First-principles data

## ordered Mg0.5Zn0.5O in P3m1, No. 156
LDA results
enthalpy of formation: -2.38 eV atom⁻¹

## ordered W0.5Mo0.5SSe in R3m, No. 160
PBE+D3(BJ) results
enthalpy of formation: -0.79 eV atom⁻¹

## aluminium niobate (AlNbO4) in Pbcn, No. 60
r²SCAN results
enthalpy of formation: -3.08 eV atom⁻¹

## ordered Si0.5Ge0.5ZrO4 in P-4m2, No. 115
MACE-MPA-0 (machine-learned potential) results
enthalpy of formation: -2.54 eV atom⁻¹

## Ta2VN3 in P-6, No. 174
GGA-PBE results
enthalpy of formation: -1.07 eV atom⁻¹

## NbMoN2 in P-6m2, No. 187
GGA-PBE results
remark: doubtful: it includes the strain energy of another functional's geometry
enthalpy of formation: -0.66 eV atom⁻¹

## ScIn2GaO6 in R3
GGA-PBE results
remark: doubtful: it includes the strain energy of another functional's geometry
enthalpy of formation: -2.15 eV atom⁻¹

## Pb2SbI in P3m1
GGA-PBE results
enthalpy of formation: -0.28 eV atom⁻¹

## ordered PbS0.25Se0.75 in P4/mmm, No. 123
GGA-PBEsol results
enthalpy of formation: -0.53 eV atom⁻¹

## tantala (Ta2O5) in Pmmn, No. 59
GGA-PBE results
enthalpy of formation: -2.85 eV atom⁻¹
experimental value: Ta2O5 (β): formation enthalpy -489 kcal/mol (powder, 298.15 K, combustion bomb calorimetry)

## Zr2AlBiTe2 in P-4m2
GGA-PBEsol results
enthalpy of formation: -0.69 eV atom⁻¹

## magnesium germanium nitride (MgGeN2) in P3m1, No. 156
GGA-PBEsol results
enthalpy of formation: -0.49 eV atom⁻¹

## SbTaO4 in Cmmm
MACE-MPA-0 (machine-learned potential) results
enthalpy of formation: -2.23 eV atom⁻¹

## ordered PbS0.5Se0.25Te0.25 in P2/m, No. 10
GGA-PBE results
enthalpy of formation: -0.50 eV atom⁻¹

## MgPb2Hg3S6 in P4/mmm
PET-MAD-S 1.6 (machine-learned potential) results
enthalpy of formation: -0.51 eV atom⁻¹

## MgFeNi4O8 in F-43m, No. 216
PBE+U results
enthalpy of formation: -1.45 eV atom⁻¹